Be<sub>3</sub>CoMnZn<sub>3</sub> (P-4m2, No. 115) | vdW-DF-cx | density of states within about 0.4 eV of the Fermi energy 0.484 states/eV per atom | spin polarization P close to the Fermi level 3.37 % | largest local magnetic moment (spin contribution) 1.842 μ_B